First-principles data

Crystal  Symmetry  System  Theory  Remark  Calculated minimum direct band gap [eV]
ordered CdS0.75Se0.25  Pmn21, no. 31  -  HSE  -  1.995
(001)-oriented LaSeO3F surface  P21/m, no. 11  6.7 Å film  HSE  -  6.090
TlAlPo2  I4/mcm  (101) surface, 5.4 Å film  HSE  -  1.609
(001)-oriented NbSr2N3 surface  C2/c, no. 15  18.7 Å film  r2SCAN+SOC  -  2.272
rubidium hafnium chloride  -  (10-11) slab, about 12 Å thick ({111} on the underlying cubic axes), with Cs for the outermost Rb  HSE  -  5.592
Pb3SnSe4  -  (110) film, about 12 Å thick ({100} on the underlying cubic axes), with Zn for the outermost Sn  HISS  -  1.202
(100)-oriented NbCs2SeCl5 surface  I4mm, no. 107  3.6 Å film  GAM  -  1.885
(100)-oriented Au2BaP4 surface  Fddd, no. 70  4.9 Å film  HSE  -  0.679
(11-20)-oriented Ag2SrTe2 surface  P-3m1, no. 164  6.9 Å film  HSE  -  1.962
ordered MgSn0.5Si0.5As2  I-4, no. 82  -  MGGAC  -  2.214
In4GaPAs4  Cm  -  HSE  -  0.645
Ga2Cs2As2O  -  (110) slab, about 8 Å thick (on the ordered crystal's own axes)  HISS  -  2.347
(010)-oriented Hg4BeTe5 surface  Cm, no. 8  8.9 Å film  HSEsol  -  1.482
(110)-oriented Zr3Ba2O8 surface  C2/m, no. 12  17.2 Å film  HSEsol  -  5.312
Pb2CdSn2S5  R-3m  -  HSE  -  0.660
(001)-oriented yttrium disulfide surface  P21/c, no. 14  7.7 Å film  LDA  -  1.901
Sc4C2SSe  P-6m2  (11-20) surface, 6.9 Å film  HSE  -  1.861
(10-10)-oriented NaClF2 surface  R-3m, no. 166  6.5 Å film  HSE  -  3.730
(100)-oriented AgRbO2 surface  C2/c, no. 15  13.1 Å film  HISS  -  3.462
(100)-oriented GaInBSb3 surface  Imm2, no. 44  4.1 Å film  GGA-PBEsol  -  0.278
NiPdK2H6  P-3m1, no. 164  -  HSE  doubtful  0.300
AgRb2Cl7  C2/m, no. 12  -  HISS  -  2.393
(110)-oriented half-Heusler CoNbGe surface  -  18.0 Å film  HSE  -  0.349
(010)-oriented SnCdTlKTe4 surface  I222, no. 23  8.4 Å film  HISS  -  2.464
BiPbO2F  P21/m, no. 11  -  LDA  -  2.372
Bi2Sb4S4Te5  Cm  -  optPBE-vdW  doubtful: the gap is so narrow that the bands may be crossed or inverted  0.093
(11-20)-oriented AuBa2P surface  R-3m, no. 166  18.5 Å film  mBEEF  -  0.821
(100)-oriented ordered In0.8Ga0.2As0.2Sb0.8 surface  I-4m2, no. 119  6.7 Å film  vdW-DF-cx  -  0.328
(100)-oriented ordered Mg0.5Cd0.5S surface  P-4m2, no. 115  14.2 Å film  r2SCAN+D4  -  2.582
(100)-oriented Al2CaTe4 surface  I422, no. 97  4.0 Å film  HSE  -  2.966
V2MgO2F8  C2/m, no. 12  -  HSE06+D3(BJ)  -  5.441
Rb2SiH5F  I4mm  (100) surface, 8.6 Å film  HSE  -  3.558